Calculated properties

P_S point defect in suspended monolayer 2H-WS<sub>2</sub> was studied in HSE06 (remark: such sites, shapes and spins missed their lab check), where its spin magnetic moment per supercell, charge state -1 equals 0.0 μ_B, its d<sub>min</sub>(P–W) in charge state -1 equals 2.44 angstrom and its Bader partial charge on the P atom, cell charge -1 equals -0.55 e.